Simulation summary

crystal  symmetry  case  functional  result
TiGe2O6  No. 60  (311)-oriented surface  r²SCAN  ionization potential 7.32 eV
La6Co11Ga3 intermetallic  No. 121  -  r²SCAN+rVV10  density ρ 7.52 g/cm^3; E_hull (compound itself excluded from the hull) 39 meV atom⁻¹; E_coh per atom 4.66 eV atom⁻¹; N(EF) 0.82 per eV per atom
PtBe  P213  (100) surface  r²SCAN  surface energy γ 1.86 J/m2
scandium tantalum carbide ScTa3C3  No. 214  -  PBEsol  density ρ 11.81 g/cm^3; E_hull (compound itself excluded from the hull) 37 meV atom⁻¹; N(EF) 0.27 per eV per atom
Ta2SiC  No. 194  -  r²SCAN  atomic volume 13.7 A^3/atom
LaSc18Hf5N24  I4/mmm  -  PBEsol  specific surface energy of the easiest face in its most favourable termination 0.84 J/m2; work function Φ for the most stable facet and termination 1.51 eV
RuPt4 intermetallic  No. 166  -  r²SCAN  heat of formation 0.00 eV atom⁻¹
La2MgSiO6  No. 148  -  HSE06  computed VBM–CBM gap 5.41 eV
Li2Mg22N7F25  No. 123  -  r²SCAN  atomic volume 10.6 A^3/atom
potassium lithium vanadium selenide K2LiVSe4  No. 70  -  the study of doping limits (r²SCAN+rVV10, against HSE06's band edges)  n-type doping limit (E_CBM − EF) 0.38 eV; p-type Fermi level limit above Ev 0.31 eV
Mg5RhPd5Pb intermetallic  No. 123  -  r²SCAN  density ρ 8.20 g/cm^3; E_hull (compound itself excluded from the hull) 32 meV atom⁻¹; E_coh per atom 3.70 eV atom⁻¹; N(EF) 0.28 per eV per atom
Y4Ni3Ge  Pmm2  -  r²SCAN  computed VBM–CBM gap 0.00 eV